Calculated properties

r²SCAN+U run on F6GeNi (R-3) finished: in-plane electron effective mass m*ab = 7.0 m_e, electron effective mass along c = 29 m_e
r²SCAN run on L12 NdPt3 finished: electronic DOS at the Fermi energy = 0.66 per eV per atom
r²SCAN run on F2MnS2Sr2 (P-4m2) finished: magnitude of e²qQ/h at the Mn site = 0.824 MHz, highest nuclear quadrupole resonance frequency of manganese = 0.247 MHz, electric field gradient Vzz at S = 4.92 ×10²¹ V/m², S quadrupolar asymmetry parameter ηQ = 0.85, magnitude of e²qQ/h at the S site = 8.25 MHz, highest nuclear quadrupole resonance frequency of sulfur = 4.59 MHz
r²SCAN run on Ag2AlBa8 (Cm) finished: mean local plus induced spin moment per Al atom = 0.08 μ_B
r²SCAN+rVV10 run on IPoY (Pmmn) finished: electron effective mass = 0.63 m_e
r²SCAN+U run on fluorite-type F2Mn finished: electron effective mass = 0.49 m_e
r²SCAN run on CuInLiY (F-43m) finished: wavelength of the dip in R(λ) = 450 nm, R at the reflectance dip = 42 %
r²SCAN run on PS2Sc3 (P-3m1) finished: L* (CIELAB colour) = 48, colour parameter a* = 0.00, CIELAB yellow-blue coordinate b* = -14, C* (CIELAB color) = 14
r²SCAN run on AgBa4O (Cmcm) finished: bulk modulus = 12 GPa
r²SCAN run on AlNiScZn (F-43m) finished: shear modulus μ = 53.3 GPa, Young's modulus E = 139 GPa, Poisson's ratio = 0.31, density = 5.56 g/cm3, inverse volume compressibility = 120 GPa, universal anisotropy factor AU = 0.90
r²SCAN+rVV10 shifted to the HSE06 gap run on Sr2LaUS6 (P21/c) finished: long-wavelength refractive index = 2.34, electronic contribution to the dielectric constant = 5.47, RI at 589 nm = 2.48, Δn(λ → ∞) = 0.029, birefringence value (Δn) at λ = 589 nm = 0.036, lowest photon energy with direct absorption coefficient α_dir ≥ 1 μm⁻¹ = 3.13 eV
r²SCAN run on Ir2PdSc3 (P4/mmm) finished: optical dielectric constant (real part, 633 nm) = -6.7, imaginary permittivity ε″ at 633 nm = 12
r²SCAN run on CaAg3Rh4O12 (Im-3) finished: interband part of Im ε(ω) at a photon energy of 0.5 eV = 12, interband part of Im ε(ω) at a photon energy of 0.75 eV = 18, interband part of Im ε(ω) at a photon energy of 1 eV = 11, interband part of Im ε(ω) at a photon energy of 1.25 eV = 7.9, interband part of Im ε(ω) at a photon energy of 1.5 eV = 9.6, interband part of Im ε(ω) at a photon energy of 2 eV = 11
r²SCAN+rVV10 run on InBi (P63/m) finished: hyperbolic bandwidth = 0.00 eV, mean imaginary part of the interband dielectric function from 800 to 2500 nm = 75
r²SCAN run on Ag2Cu2F7 (C2/m) finished: net magnetic moment μ = 0.00 μB/atom
r²SCAN+rVV10 run on C16H21NO2 (P21) finished: N 2p electron count per atom (filled states) = 3.5, nitrogen 2p band centre (filled states only, valence band top at zero) = -4.63 eV